First-principles data

Ta [Im-3m], step along [1-11] on the (110) surface, unreconstructed, one layer high, from the vicinal (6 5 -1) surface with terraces 14.7 Å wide, for the Ta atom with 8 neighbours within 3.41 Å
functional: PBEsol
atomic shift from the bulk-truncated position perpendicular to the vicinal plane (positive toward the vacuum): -0.20 Å
mean bond strain with respect to the bulk crystal: -3.0 %
centre of the occupied d band (εd − EF): -1.51 eV

gaseous RhMe2, name: dimethylrhodium
functional: r²SCAN-D4//ωB97X-D3(BJ)
remark: not checked against measurements; a ground state's spin is unsure
adiabatic ionization potential: 7.83 eV

O vacancy with added N near the amorphous HfO₂/amorphous InGaZn₄O₇ interface, at a depth of 1.0 Å in amorphous HfO₂ from interface 1
functional: HSE06
remark: one site in one model; this method missed its lab check
isotropic N-14 hyperfine coupling constant of the atom with the largest spin density, charge state +2: 29.7 MHz

reaction RuO(OH)* + H* → RuO* + H₂O* on Al-terminated RuAl(100)
functional: harmonic transition-state theory on r²SCAN+rVV10//rev-vdW-DF2
remark: the same calculation in rev-vdW-DF2 missed its lab check on barriers; a lower path, on which other bonds change too, may exist; a lower minimum than the products' lies just after the saddle; only an estimate, as no saddle converged
log10 of the backward rate constant in site⁻¹ s⁻¹ at 300 °C and unit coverages: 12.1

Ru, vacancy
functional: PBEsol
remark: this method missed its lab check
hydrostatic strain-induced shift in formation energy at ΔV/V = -1.5%: -145 meV
hydrostatic strain-induced shift in formation energy at ΔV/V = +1.5%: 126 meV
strain-induced change in formation energy, (001) biaxial strain of -2%: -335 meV
strain-induced change in formation energy, (001) biaxial strain of +2%: 176 meV
formation energy change ΔE_form (uniaxial stress ∥ [100], -1% strain): -57 meV
formation energy change ΔE_form (uniaxial stress ∥ [100], +1% strain): 38 meV

bare Rh(111), surface Rh atom (bonded to 9 Rh, and to B of the adsorbate; level with the adsorbate-free surface's top heavy atom; one of 2 alike) beside reacted BCl3 (split into BCl2 (on Rh) and Cl (on Rh)), coverage 1.01 per nm²
functional: RPBE ΔSCF on r²SCAN+rVV10 geometries
remark: its lab check passed, but had no case like this; other products may be lower
Rh 3d5/2 core-level binding energy (CLBE, Fermi-level reference, aligned to one measured peak): 306.85 eV
rhodium 3d5/2 core-electron binding energy shift (ΔCEBE) from the same level in the substrate: -0.37 eV

BaAl₂Si₂ [Cmcm], geometry optimized at the r²SCAN level, axis convention a < c < b
functional: HSE06
mean Fermi velocity vF: 6.52 ×10⁵ m/s

adsorbed Ti(NH₂)F₂ on N/Ti-terminated TiN(100)
functional: r²SCAN+rVV10//rev-vdW-DF2
remark: the same calculation in rev-vdW-DF2 missed its lab check
ΔE_form (ref. Ti(s), HF(g), NH₃(g), H₂(g)): -5.64 eV

a-In–Ga–Zn–O with cation ratio In:Ga:Zn = 3:1:2, O atom (bonded to 4 In at 2.13 to 2.45 Å), defect-free quenched configuration #1
functional: r2SCAN
remark: such values missed their lab check; a learned potential made the glass
¹⁷O QCC (C_Q): 3.02 MHz
electric field gradient asymmetry parameter: 0.83

CH₂NH₂* → CH₂* + NH₂* step on the Si-terminated IrSi(011) surface, indexed with b < a < c
functional: harmonic transition-state theory on r²SCAN+rVV10//rev-vdW-DF2
remark: the same calculation in rev-vdW-DF2 missed its lab check on barriers
log₁₀ of the forward rate constant kf (s⁻¹) at 200 °C: 6.2
log₁₀ of the forward rate constant kf (s⁻¹) at 300 °C: 7.5
log₁₀ of the forward rate constant kf (s⁻¹) at 400 °C: 8.4
log10 of the backward rate constant in site⁻¹ s⁻¹ at 300 °C and unit coverages: 0.5

gaseous GaCl2(OPh)⁺, doublet, cation of: dichloro(phenoxo)gallium
functional: ωB97X-D3(BJ)
Hirshfeld charge q(Ga): 0.66 e
lowest net atomic charge on Cl from Hirshfeld population analysis: -0.10 e
most positive chlorine Hirshfeld atomic charge: -0.09 e
Hirshfeld charge on the phenoxo ligand: 0.53 e
unpaired spin population on gallium from Hirshfeld analysis: 0.01
Hirshfeld ρs per Cl atom: 0.00

amorphous ternary oxide containing indium and zinc in a mole ratio of 1 to 5, H atom (neighbours Zn at 1.84 Å (which has 4 O), In at 2.00 Å (4 O); nearest O at 2.60 and 2.72 Å) at an O vacancy holding one H (charge 0; as H on metal; the missing O was bonded to 2 In and 1 Zn; nearest metals In at 2.3 Å, Zn at 2.5 Å, Zn at 2.6 Å, In at 2.7 Å and In at 2.8 Å)
functional: HSE06 on r²SCAN geometries
remark: not checked against measurements; a learned potential made the glass; the structure isn't a minimum in HSE06; this form is never the stable one in HSE06
¹H isotropic hyperfine parameter a: 60.3 MHz
¹H hyperfine interaction along the principal axis of weakest coupling: 57.2 MHz
A_mid(¹H) (hyperfine principal value of intermediate magnitude): 58.1 MHz
¹H hyperfine coupling tensor principal component (largest in magnitude): 65.7 MHz